Formula & Case & Method & Remark & Log10 of an upper bound on the rate constant in s⁻¹ (300 °C, in 100 Pa of N2) \\
\hline
gas-phase reaction Sc(acac)3 → Sc(acac)2 + acac & acac: acetylacetonate & a collision-limit estimate on ωB97M(2)//PBE0-D3(BJ) with Lindemann falloff & not checked against measurements & -24.7 \\
gas-phase reaction SiH3Br → SiH2Br + H & - & a collision-limit estimate on r²SCAN-D4//PBE0-D3(BJ) with Lindemann falloff & not checked against measurements & -18.8 \\
gas-phase reaction AlH2(CH3) → AlH2 + CH3 & - & a collision-limit estimate on ωB97M(2)//PBE0-D3(BJ) with Lindemann falloff & not checked against measurements & -15.2 \\
gas-phase reaction CH3C(O)CHO → CH3CO + HCO & - & a collision-limit estimate on ωB97M-V//PBE0-D3(BJ) with Lindemann falloff & not checked against measurements & -9.1 \\